Calculated properties

gas-phase dissociation SnH2(tBu) → SnH2 + tBu by r2SCAN-D4//ωB97X-D3(BJ) (remark: not checked against measurements) → BDE(0 K) 1.25 eV
cluster of 5 Al atoms on the bare GaN(101̄0) surface, without surface reaction by r2SCAN+rVV10 (remark: this method missed its lab check) → energy of the heaped or upright form less the flat-lying form 0.90 eV
HfV₂H₄ (I4₁/a), r2SCAN lattice parameters and atomic positions by HSE06 + Boltzmann transport with a constant mean free path (remark: not checked against measurements) → orbital MR (B ⊥ I, Bλ = 100 T nm, three-axis average) 1.4 %, orbital MR (B ⊥ I, Bλ = 1000 T nm, three-axis average) 41 %, longitudinal Lorentz-force magnetoresistance Δρ/ρ0 (three-axis mean, B × mean free path = 100 T nm) 0.86 %, longitudinal Lorentz-force magnetoresistance Δρ/ρ0 (three-axis mean, B × mean free path = 1000 T nm) 18 %
hydrogenated amorphous silicon carbon nitride (SiCN:H) with 21 at.% H (model composition Si₄₆N₃₂C₂₆H₂₈), one Ar atom, at the bottleneck of one simulation cell, in a ring of 11 Si, 5 C and 6 N atoms, centered 1.69 Å from the nearest atom of the unperturbed glass, shortest contact Ar–H 2.24 Å by r2SCAN on r2SCAN+rVV10 geometries (remark: not checked against measurements; the glass is a bond-switching model) → ETS − E_gas for permeation (TS: highest point of the easiest path through the glass, gas: free-gas reference state) 1.06 eV, diffusion barrier (highest point on the lowest-barrier path through the glass, relative to the lowest-energy site) 1.00 eV
gaseous Ir(OAc)2⁺, triplet, cation of: bis(acetato)iridium by B2GP-PLYP-D3(BJ)//ωB97X-D3(BJ) (remark: the singlet is spin-contaminated, so the true gap is probably about twice this) → electronic energy difference (singlet minus triplet) 0.35 eV
near-interface Ge dangling bond with three Ge back-bonds at GeO₂/Ge(001), 1.5 Å into the Ge from interface 2, total charge 0, reaction: Ge• + HF → Ge-F + H by HSE06 hybrid DFT (remark: one path at one site in one model; the released atom ends up bonded, not free; more than one step, with one saddle converged; not checked against measurements) → energy of the transition state relative to the final state 0.63 eV
aqueous cleavage of the Ge-Ge bond of Ge(GeH3)(OH)2-GeH3 (a cluster model of germanium) by HF with H3O⁺, 1 M pre-complexed etchant, +3 explicit H2O, associative route by r2SCAN-D4/SMD//B3LYP-D4 (remark: this method missed its lab check; in ωB97M-V/SMD it lies below a neighboring minimum, so is no barrier from that side) → free energy of the third transition state (2 hydrogen transfers) relative to the isolated reactants at 25 °C 119.1 kJ mol⁻¹
reaction SbHF(g) + e⁻ → SbF⁺(g) + H(g) + 2e⁻ by B2GP-PLYP-D3(BJ)//ωB97X-D3(BJ) (remark: not checked against measurements) → thermodynamic threshold (T = 0 K) 11.04 eV
amorphous In-Zn oxide (In:Zn = 1:1), In atom (bonded to 6 O; to 5 O without the defect; 3.01 Å from the defect) at an O vacancy (charge +2; the missing O was bonded to 2 In and 1 Zn; nearest metals In at 2.1 Å, Zn at 2.2 Å, In at 2.3 Å, Zn at 2.9 Å and In at 2.9 Å) by r2SCAN meta-GGA (remark: such values missed their lab check, which had only other elements; a learned potential made the glass) → C_Q(¹¹⁵In) 341 MHz, asymmetry ηQ of the quadrupole coupling tensor 0.17
gas-phase adduct of TaCl₅ with HCOOH preceding protonolysis to Ta(HCOO)Cl₄ and HCl, multiplicity: singlet by PW6B95-D3(BJ)//ωB97X-D3(BJ) (remark: not checked against measurements) → H − H(separated reactants) at 298 K -81.2 kJ mol⁻¹
amorphous In-Ga-Zn-O (In:Ga:Zn = 1:1:2), Zn atom (bonded to 4 O; 3.84 Å from the defect) at an O vacancy (charge +2; the missing O was bonded to 2 In and 2 Zn; nearest metals Zn at 2.0 Å, In at 2.4 Å, In at 2.4 Å, Zn at 3.0 Å and Ga at 3.4 Å) by r2SCAN meta-GGA (remark: not checked against measurements; a learned potential made the glass; includes a lasting rearrangement of the glass; without the cell's charged background, about 0.2 eV higher per unit of positive charge; with the core hole its sign may differ) → initial-state ΔBE(Zn 1s) vs. the Zn mean in the defect-free film 0.52 eV, Zn 1s binding energy shift in the initial-state approximation, relative to the same atom without the defect 0.16 eV
splitting of an adsorbed N₂ molecule into 2 N adatoms on B-precovered Mo(110), B coverage 23.2 nm⁻², A = 1.12 nm² by RPBE//rev-vdW-DF2 (remark: the reactant is unbound in this method, so this means little) → activation energy from the adsorbed reactant 0.17 eV
α-Al₂O₃, H–H defect pair (Hᵢ–Hᵢ), charge 0, Ci symmetry, local vibrational mode: the 3rd highest of 5, a hindered rotation of H2, far from harmonic by r2SCAN meta-GGA → mode kinetic energy fraction on one of the two defect H atoms 0.51, fraction of the mode's kinetic energy on the other of the two defect H atoms 0.47, inclination to the c axis of the motion of one atom of the defect's hydrogen pair 1 °
B-substituted SiGe (F-43m, 3.12% B occupancy on the Si site, 7.3×10²⁰ cm⁻³), ordered alloy, periodically repeated neutral dopants, lattice constants fixed at the undoped r2SCAN values, no SOC by LAK on r2SCAN geometries (remark: not checked against measurements) → shift of the valence band maximum on doping, referenced to the host atomic cores 0.078 eV, fraction of spectral weight preserved at the valence band edge 99 %, B contribution to the valence band maximum 1.8 %, energy shift of the bottom of the conduction band on doping, with the cores of the host atoms lined up 0.064 eV, Bloch character retained by the conduction band edge 100 %, boron character of the conduction band edge 0.7 %
amorphous SiO2 of low density, one Kr atom, at one cell's lowest site, centred 3.49 Å from the nearest atom of the undisturbed glass, closest contact Kr to O 3.51 Å by PBE0-D3(BJ) on r2SCAN+rVV10 geometries (remark: not checked against measurements; the glass is a bond-switching model) → energy of solution from the gas phase (negative if energetically favourable) -0.29 eV
ordered Ga₀.₂₅Al₀.₇₅P (P4̄3m), Bi at the P position, ordered phase of the alloy by r2SCAN with HSE06 band edges → ZPL (e⁻ capture at q = +1) 1.99 eV, lattice relaxation energy for electron capture by the +1 charge state 0.21 eV, mean phonon energy Eph for capture of an electron by the +1 charge state 34 meV, Huang–Rhys factor (lower bound) for electron capture in the +1 charge state 6.2, classical barrier for electron capture by multiphonon emission at a center of charge +1 3.79 eV, emission bandwidth at 300 K for electron capture by a center of charge +1 0.26 eV